DFT results

r2SCAN predicts that IrFeTaTi (space group #216) has a site moments (Ti) of -0.20 μB, a site moments (Ta) of -0.13 μB, a site moments (Fe) of 2.08 μB and a site moments (Ir) of 0.19 μB.

r2SCAN predicts that RhFe4 (space group #12) has a site moments (Rh) of 1.01 μB.